First-principles data

Q: What does optB88-vdW give for tetragonal ordered Hf₀.₅Ti₀.₅O₂ [I4₁/a, tetragonal] (remark: doubtful: the cell and its end members may not have kept one structure)?
A: The ΔE_mix vs. P42/nmc HfO₂ and P42/nmc TiO₂ is -58.92 meV atom⁻¹.

Task: estimate the PBE+U result for tetragonal ordered Hf₀.₂₅Ti₀.₇₅O₂ [I4̄2m, tetragonal] (remark: doubtful: the cell and its end members may not have kept one structure).
Answer: ΔE_mix vs. P42/nmc HfO₂ and P42/nmc TiO₂ -10.84 meV atom⁻¹

Task: estimate the PET-MAD-S 1.6 (machine-learned potential) result for Hf3TiO8 [I-42m].
Answer: ΔE_mix vs. P42/nmc HfO₂ and P42/nmc TiO₂ -37.41 meV atom⁻¹